DFT results

Within TASK on r²SCAN geometries, ZnSe (F-43m) with Li on 6.25% of the Zn sites (1.4×10²¹ cm⁻³) (periodic array of neutral dopants, at the undoped r2SCAN lattice, no spin-orbit coupling) (remark: the same calculation in HSE06 missed its lab check) is found to have a calculated band gap change of the undoped host at the same hole concentration in a jellium background of 0.046 eV, an absorption-edge upshift ΔE (undoped host + jellium, same hole concentration p) of 0.470 eV, a hole optical effective mass (undoped host, same hole concentration, jellium background) of 0.723 m₀ and an unscreened ħω_p (undoped host, same hole concentration in jellium) of 1.62 eV.
GaAlAs2 (P-4m2) with Be on 6.25% of the Ga sites (6.8×10²⁰ cm⁻³) (ordered alloy, periodic array of neutral dopants, at the undoped r2SCAN lattice, no spin-orbit coupling) was studied in TASK on r²SCAN geometries (remark: the same calculation in HSE06 missed its lab check), where its calculated band gap change of the undoped host at the same hole concentration in a jellium background equals 0.015 eV, its hole optical effective mass (undoped host, same hole concentration, jellium background) equals 0.481 m₀ and its unscreened ħω_p (undoped host, same hole concentration in jellium) equals 1.40 eV.
Within TASK on r²SCAN geometries, cubic BN (F-43m) with O on 3.12% of the N sites (2.7×10²¹ cm⁻³) (periodic array of neutral dopants, at the undoped r2SCAN lattice, no spin-orbit coupling) (remark: the same calculation in HSE06 missed its lab check) is found to have a calculated band gap change of the undoped host at the same electron concentration in a jellium background of -0.060 eV, a m*e,opt of the undoped host at matched carrier density with jellium compensation of 0.418 m₀ and an unscreened Drude plasma energy with the dopants replaced by jellium at the same free-electron density of 2.96 eV.
Cd-doped GaAlAs2 (P-4m2, 6.25% of Ga sites substituted, 6.8×10²⁰ cm⁻³) (ordered alloy, periodic array of neutral dopants, at the undoped r2SCAN lattice, no spin-orbit coupling) was studied in LAK on r²SCAN geometries (remark: the same calculation in HSE06 missed its lab check), where its calculated band gap change of the undoped host at the same hole concentration in a jellium background equals 0.009 eV, its absorption-edge upshift ΔE (undoped host + jellium, same hole concentration p) equals 0.226 eV, its hole optical effective mass (undoped host, same hole concentration, jellium background) equals 0.500 m₀ and its unscreened ħω_p (undoped host, same hole concentration in jellium) equals 1.37 eV.
Within r2SCAN meta-GGA, cubic ZnS (F-43m) with I on 6.25% of the S sites (1.6×10²¹ cm⁻³) (periodic array of neutral dopants, at the undoped r2SCAN lattice, no spin-orbit coupling) (remark: the same calculation in HSE06 missed its lab check) is found to have a calculated band gap change of the undoped host at the same electron concentration in a jellium background of -0.031 eV.
the F-43m AlAs host with magnesium incorporated at 1.56% of the aluminum lattice positions (3.4×10²⁰ cm⁻³) (periodic array of neutral dopants, at the undoped r2SCAN lattice, no spin-orbit coupling) was studied in r2SCAN meta-GGA (remark: the same calculation in HSE06 missed its lab check), where its calculated band gap change of the undoped host at the same hole concentration in a jellium background equals 0.012 eV, its hole optical effective mass (undoped host, same hole concentration, jellium background) equals 0.540 m₀ and its unscreened ħω_p (undoped host, same hole concentration in jellium) equals 0.934 eV.
the F-43m GaAs host with mercury incorporated at 3.12% of the gallium lattice positions (6.9×10²⁰ cm⁻³) (periodic array of neutral dopants, at the undoped r2SCAN lattice, no spin-orbit coupling) was studied in LAK on r²SCAN geometries (remark: the same calculation in HSE06 missed its lab check), where its calculated band gap change of the undoped host at the same hole concentration in a jellium background equals 0.000 eV, its absorption-edge upshift ΔE (undoped host + jellium, same hole concentration p) equals 0.414 eV, its hole optical effective mass (undoped host, same hole concentration, jellium background) equals 0.427 m₀ and its unscreened ħω_p (undoped host, same hole concentration in jellium) equals 1.49 eV.
Within r2SCAN meta-GGA, GaSb (F-43m) with Sn on 1.56% of the Ga sites (2.7×10²⁰ cm⁻³) (periodic array of neutral dopants, at the undoped r2SCAN+rVV10 lattice, no spin-orbit coupling) (remark: the same calculation in HSE06 missed its lab check) is found to have a calculated band gap change of the undoped host at the same electron concentration in a jellium background of 0.000 eV.
2H-MoS2 (P63/mmc) with P on 1.56% of the S sites (5.8×10²⁰ cm⁻³) (bulk layered crystal, periodic array of neutral dopants, at the undoped r2SCAN+rVV10 lattice, no spin-orbit coupling) was studied in TASK on r²SCAN+rVV10 geometries (remark: the same calculation in HSE06 missed its lab check; the band edge that is followed isn't the host's outermost in this method), where its calculated band gap change of the undoped host at the same hole concentration in a jellium background equals 0.005 eV.
Within LAK on r²SCAN geometries, hexagonal wurtzite CdS (P6₃mc) containing 5.5×10²⁰ Cl per cm³ on S sites, 2.78% of them (periodic array of neutral dopants, at the undoped r2SCAN+rVV10 lattice, no spin-orbit coupling) (remark: the same calculation in HSE06 missed its lab check) is found to have a calculated band gap change of the undoped host at the same electron concentration in a jellium background of 0.000 eV, an upward shift of the absorption onset energy (pristine host, same electron density, uniform neutralising background) of 1.026 eV, a m*e,opt of the undoped host at matched carrier density with jellium compensation of 0.382 m₀ and an unscreened Drude plasma energy with the dopants replaced by jellium at the same free-electron density of 1.41 eV.
Within TASK on r²SCAN geometries, ZnO:Y (P6_3mc, N_Y = 5.9×10²⁰ cm⁻³, substitutional on 1.39% of the Zn sublattice) (periodic array of neutral dopants, at the undoped r2SCAN lattice, no spin-orbit coupling) (remark: the same calculation in HSE06 missed its lab check) is found to have a calculated band gap change of the undoped host at the same electron concentration in a jellium background of -0.029 eV, an upward shift of the absorption onset energy (pristine host, same electron density, uniform neutralising background) of 0.857 eV, a m*e,opt of the undoped host at matched carrier density with jellium compensation of 0.397 m₀ and an unscreened Drude plasma energy with the dopants replaced by jellium at the same free-electron density of 1.43 eV.
Within LAK on r²SCAN geometries, hydrogen-doped GeO2 in the rutile (P42/mnm) structure (H on 2.08% of O sites, 1.5×10²¹ H atoms per cm³) (periodic array of neutral dopants, at the undoped r2SCAN lattice, no spin-orbit coupling) (remark: the same calculation in HSE06 missed its lab check) is found to have a calculated band gap change of the undoped host at the same electron concentration in a jellium background of 0.005 eV, an upward shift of the absorption onset energy (pristine host, same electron density, uniform neutralising background) of 1.509 eV, a m*e,opt of the undoped host at matched carrier density with jellium compensation of 0.489 m₀ and an unscreened Drude plasma energy with the dopants replaced by jellium at the same free-electron density of 2.05 eV.
Within HSE06 on r²SCAN geometries, GaP (F-43m) with Si on 3.12% of the P sites (7.7×10²⁰ cm⁻³) (periodic array of neutral dopants, at the undoped r2SCAN lattice, no spin-orbit coupling) (remark: this method missed its lab check) is found to have a calculated band gap change of the undoped host at the same hole concentration in a jellium background of 0.001 eV, a hole optical effective mass (undoped host, same hole concentration, jellium background) of 0.449 m₀ and an unscreened ħω_p (undoped host, same hole concentration in jellium) of 1.54 eV.
Sb-doped 2H-MoS2 (P63/mmc) with 1% of S sites substituted (3.7×10²⁰ cm⁻³) (bulk layered crystal, periodic array of neutral dopants, at the undoped r2SCAN+rVV10 lattice, no spin-orbit coupling) was studied in LAK on r²SCAN+rVV10 geometries (remark: the same calculation in HSE06 missed its lab check), where its calculated band gap change of the undoped host at the same hole concentration in a jellium background equals 0.002 eV, its hole optical effective mass (undoped host, same hole concentration, jellium background) equals 0.781 m₀ and its unscreened ħω_p (undoped host, same hole concentration in jellium) equals 0.807 eV.
Within r2SCAN meta-GGA, Pmc2₁ MgZnO2 with an Ce-for-Mg substitution level of 3.12% (6.6×10²⁰ cm⁻³) (ordered alloy, periodic array of neutral dopants, at the undoped r2SCAN lattice, no spin-orbit coupling) (remark: the same calculation in HSE06 missed its lab check) is found to have a calculated band gap change of the undoped host at the same electron concentration in a jellium background of -0.014 eV, an upward shift of the absorption onset energy (pristine host, same electron density, uniform neutralising background) of 0.747 eV, a m*e,opt of the undoped host at matched carrier density with jellium compensation of 0.438 m₀ and an unscreened Drude plasma energy with the dopants replaced by jellium at the same free-electron density of 1.44 eV.
Within r2SCAN meta-GGA, Na-doped ZnSe (F-43m, 6.25% of Zn sites substituted, 1.4×10²¹ cm⁻³) (periodic array of neutral dopants, at the undoped r2SCAN lattice, no spin-orbit coupling) (remark: the same calculation in HSE06 missed its lab check) is found to have a calculated band gap change of the undoped host at the same hole concentration in a jellium background of 0.037 eV, an absorption-edge upshift ΔE (undoped host + jellium, same hole concentration p) of 0.463 eV, a hole optical effective mass (undoped host, same hole concentration, jellium background) of 0.724 m₀ and an unscreened ħω_p (undoped host, same hole concentration in jellium) of 1.62 eV.
Cd-doped SiGe (F-43m, 6.25% of Si sites substituted, 1.5×10²¹ cm⁻³) (ordered alloy, periodic array of neutral dopants, at the undoped r2SCAN lattice, no spin-orbit coupling) was studied in r2SCAN meta-GGA (remark: the same calculation in HSE06 missed its lab check), where its calculated band gap change of the undoped host at the same hole concentration in a jellium background equals 0.064 eV, its hole optical effective mass (undoped host, same hole concentration, jellium background) equals 0.394 m₀ and its unscreened ħω_p (undoped host, same hole concentration in jellium) equals 3.20 eV.
Within LAK on r²SCAN geometries, the F-43m InSb host with silicon incorporated at 3.12% of the indium lattice positions (4.5×10²⁰ cm⁻³) (periodic array of neutral dopants, at the undoped r2SCAN+rVV10 lattice, no spin-orbit coupling) (remark: the same calculation in HSE06 missed its lab check) is found to have a calculated band gap change of the undoped host at the same electron concentration in a jellium background of -0.005 eV.
ZnTe (F-43m) with Sb on 6.25% of the Te sites (1.1×10²¹ cm⁻³) (periodic array of neutral dopants, at the undoped r2SCAN+rVV10 lattice, no spin-orbit coupling) was studied in LAK on r²SCAN geometries (remark: the same calculation in HSE06 missed its lab check), where its calculated band gap change of the undoped host at the same hole concentration in a jellium background equals 0.005 eV, its absorption-edge upshift ΔE (undoped host + jellium, same hole concentration p) equals 0.458 eV, its hole optical effective mass (undoped host, same hole concentration, jellium background) equals 0.552 m₀ and its unscreened ħω_p (undoped host, same hole concentration in jellium) equals 1.67 eV.
Within HSE06 on r²SCAN geometries, C-doped GaP (F-43m, 6.25% of P sites substituted, 1.5×10²¹ cm⁻³) (periodic array of neutral dopants, at the undoped r2SCAN lattice, no spin-orbit coupling) (remark: this method missed its lab check) is found to have a calculated band gap change of the undoped host at the same hole concentration in a jellium background of 0.012 eV, a hole optical effective mass (undoped host, same hole concentration, jellium background) of 0.475 m₀ and an unscreened ħω_p (undoped host, same hole concentration in jellium) of 2.12 eV.
Within HSE06 on r²SCAN geometries, BAs (F-43m) with Ge on 6.25% of the B sites (2.3×10²¹ cm⁻³) (periodic array of neutral dopants, at the undoped r2SCAN lattice, no spin-orbit coupling) (remark: this method missed its lab check) is found to have a calculated band gap change of the undoped host at the same electron concentration in a jellium background of -0.066 eV, a m*e,opt of the undoped host at matched carrier density with jellium compensation of 0.386 m₀ and an unscreened Drude plasma energy with the dopants replaced by jellium at the same free-electron density of 2.86 eV.
Within r2SCAN meta-GGA, InAlP2:Zn (P-4m2, 12.5% of Al sites, [Zn] = 1.4×10²¹ cm⁻³) (ordered alloy, periodic array of neutral dopants, at the undoped r2SCAN lattice, no spin-orbit coupling) (remark: the same calculation in HSE06 missed its lab check) is found to have a calculated band gap change of the undoped host at the same hole concentration in a jellium background of 0.054 eV, a hole optical effective mass (undoped host, same hole concentration, jellium background) of 0.702 m₀ and an unscreened ħω_p (undoped host, same hole concentration in jellium) of 1.63 eV.
α-Ga2O3 (R-3c) with Ge at 3.12% of the Ga positions and a dopant density of 1.3 × 10²¹ /cm³ (periodic array of neutral dopants, at the undoped r2SCAN lattice, no spin-orbit coupling) was studied in r2SCAN meta-GGA (remark: the same calculation in HSE06 missed its lab check), where its calculated band gap change of the undoped host at the same electron concentration in a jellium background equals -0.018 eV, its m*e,opt of the undoped host at matched carrier density with jellium compensation equals 0.437 m₀ and its unscreened Drude plasma energy with the dopants replaced by jellium at the same free-electron density equals 2.02 eV.
Within LAK on r²SCAN geometries, the F-43m GaAs host with calcium incorporated at 3.12% of the gallium lattice positions (6.9×10²⁰ cm⁻³) (periodic array of neutral dopants, at the undoped r2SCAN lattice, no spin-orbit coupling) (remark: the same calculation in HSE06 missed its lab check) is found to have a calculated band gap change of the undoped host at the same hole concentration in a jellium background of 0.000 eV, an absorption-edge upshift ΔE (undoped host + jellium, same hole concentration p) of 0.414 eV, a hole optical effective mass (undoped host, same hole concentration, jellium background) of 0.427 m₀ and an unscreened ħω_p (undoped host, same hole concentration in jellium) of 1.49 eV.
Within HSE06 on r²SCAN geometries, AlSb (F-43m) with Be on 3.12% of the Al sites (5.4×10²⁰ cm⁻³) (periodic array of neutral dopants, at the undoped r2SCAN+rVV10 lattice, no spin-orbit coupling) (remark: this method missed its lab check) is found to have a calculated band gap change of the undoped host at the same hole concentration in a jellium background of 0.001 eV, a hole optical effective mass (undoped host, same hole concentration, jellium background) of 0.412 m₀ and an unscreened ħω_p (undoped host, same hole concentration in jellium) of 1.34 eV.
Within TASK on r²SCAN geometries, Cl_O-doped rutile-type GeO2 (P42/mnm) at 1.04% O-site occupancy (7.5×10^20 cm^-3) (periodic array of neutral dopants, at the undoped r2SCAN lattice, no spin-orbit coupling) (remark: the same calculation in HSE06 missed its lab check) is found to have a calculated band gap change of the undoped host at the same electron concentration in a jellium background of -0.006 eV, an upward shift of the absorption onset energy (pristine host, same electron density, uniform neutralising background) of 0.987 eV, a m*e,opt of the undoped host at matched carrier density with jellium compensation of 0.427 m₀ and an unscreened Drude plasma energy with the dopants replaced by jellium at the same free-electron density of 1.55 eV.
I_S-doped wurtzite CdS (P63mc, 6.25% of S sites, 1.2×10²¹ cm⁻³) (periodic array of neutral dopants, at the undoped r2SCAN+rVV10 lattice, no spin-orbit coupling) was studied in TASK on r²SCAN geometries (remark: the same calculation in HSE06 missed its lab check), where its calculated band gap change of the undoped host at the same electron concentration in a jellium background equals -0.106 eV, its upward shift of the absorption onset energy (pristine host, same electron density, uniform neutralising background) equals 1.230 eV, its m*e,opt of the undoped host at matched carrier density with jellium compensation equals 0.521 m₀ and its unscreened Drude plasma energy with the dopants replaced by jellium at the same free-electron density equals 1.82 eV.
Within LAK on r²SCAN geometries, cubic SrTiO3 (Pm-3m) with Ta at 3.7% of the Ti positions and a dopant density of 6.2 × 10²⁰ /cm³ (periodic array of neutral dopants, at the undoped r2SCAN lattice, no spin-orbit coupling) (remark: the same calculation in HSE06 missed its lab check; forms that distort the whole host were lower) is found to have a calculated band gap change of the undoped host at the same electron concentration in a jellium background of 0.053 eV, a m*e,opt of the undoped host at matched carrier density with jellium compensation of 0.750 m₀ and an unscreened Drude plasma energy with the dopants replaced by jellium at the same free-electron density of 1.07 eV.
CdTe (F-43m) with Sb on 6.25% of the Te sites (9.0×10²⁰ cm⁻³) (periodic array of neutral dopants, at the undoped r2SCAN+rVV10 lattice, no spin-orbit coupling) was studied in HSE06 on r²SCAN geometries (remark: this method missed its lab check), where its calculated band gap change of the undoped host at the same hole concentration in a jellium background equals 0.003 eV, its absorption-edge upshift ΔE (undoped host + jellium, same hole concentration p) equals 0.398 eV, its hole optical effective mass (undoped host, same hole concentration, jellium background) equals 0.616 m₀ and its unscreened ħω_p (undoped host, same hole concentration in jellium) equals 1.42 eV.
Within TASK on r²SCAN geometries, the F-43m InSb host with germanium incorporated at 6.25% of the antimony lattice positions (9.0×10²⁰ cm⁻³) (periodic array of neutral dopants, at the undoped r2SCAN+rVV10 lattice, no spin-orbit coupling) (remark: the same calculation in HSE06 missed its lab check) is found to have a calculated band gap change of the undoped host at the same hole concentration in a jellium background of 0.007 eV, an absorption-edge upshift ΔE (undoped host + jellium, same hole concentration p) of 0.629 eV, a hole optical effective mass (undoped host, same hole concentration, jellium background) of 0.390 m₀ and an unscreened ħω_p (undoped host, same hole concentration in jellium) of 1.79 eV.
Within TASK on r²SCAN geometries, the F-43m AlAs host with beryllium incorporated at 1.56% of the aluminum lattice positions (3.4×10²⁰ cm⁻³) (periodic array of neutral dopants, at the undoped r2SCAN lattice, no spin-orbit coupling) (remark: the same calculation in HSE06 missed its lab check) is found to have a calculated band gap change of the undoped host at the same hole concentration in a jellium background of 0.014 eV, a hole optical effective mass (undoped host, same hole concentration, jellium background) of 0.540 m₀ and an unscreened ħω_p (undoped host, same hole concentration in jellium) of 0.934 eV.
Within LAK on r²SCAN geometries, the F-43m AlP host with zinc incorporated at 3.12% of the aluminum lattice positions (7.6×10²⁰ cm⁻³) (periodic array of neutral dopants, at the undoped r2SCAN lattice, no spin-orbit coupling) (remark: the same calculation in HSE06 missed its lab check) is found to have a calculated band gap change of the undoped host at the same hole concentration in a jellium background of 0.025 eV, a hole optical effective mass (undoped host, same hole concentration, jellium background) of 0.674 m₀ and an unscreened ħω_p (undoped host, same hole concentration in jellium) of 1.25 eV.